Computed values

Q: What does r2SCAN give for the N_O–V_O center in β-Ga2O3 in C2/m (on the O site with 3 Ga neighbours at a mean 1.91 Å and the O site with 4 Ga neighbours at a mean 2.01 Å, net spin 0 μB at charge +1 and 1 μB at charge 0, in a metastable form at charge +1) (remark: one charge is never the lowest (negative U); the host also self-traps holes; such energies were too low in their lab check)?
A: The vertical luminescence energy for valence-band hole capture, initial defect charge 0 is 0.81 eV.

Q: What does LAK on r²SCAN geometries give for an O atom (bonded to 3 Ga at 1.81 to 1.90 Å) in amorphous In-Ga-Zn oxide (In:Ga:Zn = 2:3:1) (defect-free, quenched sample 6) (remark: such values missed their lab check; a learned potential made the glass)?
A: The C_Q (e²qQ/h) of ¹⁷O is 5.61 MHz.

Task: estimate the r²SCAN-D4//ωB97X-D3(BJ) result for the SiHCl3 silylation of the tantalum precursor Ta((CH3)3CN)(N(CH3)2)3 in the gas phase, forming Ta((CH3)3CN)(N(CH3)2)2(SiCl3) and releasing HN(CH3)2 (remark: not checked against measurements; one step's saddle wasn't found in DFT).
Answer: 298 K enthalpy of the transition structure for elementary step 1 of 2 on the singlet PES relative to infinitely separated reactants 43.1 kJ/mol

Task: estimate the harmonic transition-state theory on RPBE//rev-vdW-DF2 result for the reaction MoH2(EtCp)2* → MoH2(cyclo[C(CH2CH2)CHCHCHCH])(EtCp)* + H* on Mo(110) precovered with 9.1 CO per nm² (1.75 nm² cell) (remark: the barrier may be far too high, as the path may not begin at the reactant's lowest pose; may be too fast, as any rise to the separated fragments isn't counted).
Answer: log10 of the probability of reaction per impinging gas molecule at 300 °C, provided the layer does not block it -45.8

Q: What does ωB97M-V/C-PCM//B3LYP-D4 give for aqueous-phase rupture of the Hf–N linkage in HfF3-NHHf(OH)3, a molecular model of surface-oxidised hafnium nitride, by HF together with H3O⁺ (3 further explicit waters, etchant at 1 mol/L, its parts already together, a path on which the metal first binds the new group) (remark: this method missed its lab check; the change with temperature is unreliable; the metal has fewer neighbors than in many solids, so may react far more easily than its film; the metal may hold too few waters; ωB97M-V's barriers on metals are below measured ones; forms with a further bridge, which can be much lower, were left out)?
A: The log₁₀(k_TST/s⁻¹) per bond (80 °C, [preassociated etchant] = 1 M) is 7.1.

Task: estimate the ωB97X-D3(BJ) result for the transition state of the gas-phase protolysis TiBr4 + PH3 → Ti(PH2)Br3 + HBr (singlet path).
Answer: length of the forming H–Br bond 1.57 Å and Mayer bond order of the forming H-Br bond 0.63

Q: What does ωB97X-D3(BJ) give for MoI4 + (CH3)2NNH2 → Mo(CH3N(CH3)NH)I3 + HI (protonolysis, gas phase)?
A: The Mo-N bond length in the first product (bond formed by the reaction) is 1.91 Å, the Mayer bond index for the Mo-N bond formed in the first product is 1.40, the Hirshfeld charge q(Mo) in the first product is 0.43 e, the newly formed H–I bond distance in product 2 is 1.61 Å and the MBO of the newly formed H–I bond in product 2 is 0.99.

Q: What does ωB97M-V/SMD//B3LYP-D4 give for the second transition state in the aqueous oxidation of the Ge-Ge bond of Ge(GeH3)(OH)F-GeH3 (a cluster model of germanium) by peracetic acid (3 further explicit waters, etchant at 1 mol/L, multistep oxidation; at this point: Ge-O forms, Ge-Ge breaks, O-O breaks and H transfer) (remark: probably too high, as this functional overestimates saddles with a long O-O bond)?
A: The Wiberg bond order between the central Ge and the leaving Ge is 0.67, the IAO-derived charge of the germanium center is 1.05 e and the partial charge on the leaving germanium from intrinsic atomic orbital analysis is 0.33 e.

Task: estimate the ωB97M-V/SMD//B3LYP-D4 result for the aqueous cleavage of the Si-Si bond of Si(SiH3)2F-SiH3 (a cluster model of silicon) by HF2⁻ with NH4⁺ (3 further explicit waters, etchant at 1 mol/L, its parts already together, associative path) (remark: this method missed its lab check; no saddle was found, so a constrained structure stands in for it).
Answer: electronic energy ΔE of transition state 1 (hydrogen transfer and Si–F bond formation) referenced to the free reactants -11.4 kJ/mol

Q: What does RPBE//rev-vdW-DF2 give for the reaction Ti(N(CH3)2)3(Cp)* → Ti(cyclo[CCHCHCHCH])(N(CH3)2)3* + H* on Si-terminated C54-TiSi2(111) precovered with 2.8 (Cp) per nm² (1.82 nm² cell) (remark: the clean surface was searched harder than the layer; it binds differently on the clean surface)?
A: The transition-state destabilisation relative to the clean surface, both energies referenced to the gas (positive = less stable) is 1.75 eV.

Task: estimate the HSE06 (partly with r²SCAN force constants) + T-matrix result for a Zr_Si center in 4H-SiC (4H polytype, quasi-cubic (k) Si site, neutral) (remark: not checked against measurements; from a small supercell, whose images affect the defect strongly).
Answer: minimum resonant phonon-scattering frequency, sharp or broad, from the phase shifts δ(ω) 4.1 THz

Q: What does LDA give for O-doped wurtzite Al0.75Sc0.25N with O on 6.25% of anion sites and charge-compensating vacancies on 2.08% of cation sites ((0001) film at +1% biaxial strain, one quasi-random Al35Sc12N45O3 cell, lowest unconstrained path found for polarization reversal in 48 formula units) (remark: not checked against measurements)?
A: The ferroelectric switching barrier is 62.1 meV per formula unit.